First-principles data

| crystal | system | functional | shortest distance from the molecule's Br to an inhibitor's H [angstrom] | vertical distance of the precursor's Ti above the undisturbed layer's highest heavy atom [angstrom] | q_Bader of the adsorbed molecule [e] |
|---|---|---|---|---|---|
| bare Cu(111) | TiBr4 adsorbed on a full inhibitor layer of butanethiol (bound by BuSH → C4H9S* + ½ H2; 6.1 per nm²), less one molecule per cell,, 1.48 nm² cell | r2SCAN+rVV10 | 2.99 | 1.6 | -0.35 |